Calculated properties

hexagonal Gd1 Lu2 O6 Rb3 in P6₃/mcm / DFT (r2SCAN) (remark: the magnetic order is undecided) / net spin moment: 0.58 Bohr magnetons per atom